[HSE06 on r2SCAN geometries] amorphous oxide of Ga and Zn in the atomic ratio 2:1, O atom (neighbours Ga at 1.85 Å (which has 4 O), Zn at 1.87 Å (4 O), Zn at 1.95 Å (4 O); 3.83 Å from the defect) at an O vacancy with one H 4.1 Å away (charge -1; as H on metal; the missing O was bonded to 2 Ga and 1 Zn; the metals nearest to the vacant site are Zn at 1.3 Å, Ga at 1.4 Å, Ga at 2.5 Å, Ga at 3.3 Å and Ga at 3.7 Å) (remark: such values missed their lab check; a learned potential made the glass; metals trap two of the electrons; includes a lasting rearrangement of the glass): C_Q(¹⁷O) = 5.04 MHz, η (EFG) = 0.18
[HSE06 on r2SCAN geometries] amorphous Ga-Zn oxide (Ga:Zn = 5:1), O atom (bonded to 2 Ga and 1 Zn; 3.77 Å from the defect) at interstitial H (charge +1; as a hydroxyl; nearest metals Ga at 2.5 Å, Ga at 2.5 Å, Ga at 2.8 Å, Zn at 3.1 Å and Zn at 3.3 Å) (remark: such values missed their lab check; a learned potential made the glass): C_Q(¹⁷O) = 6.16 MHz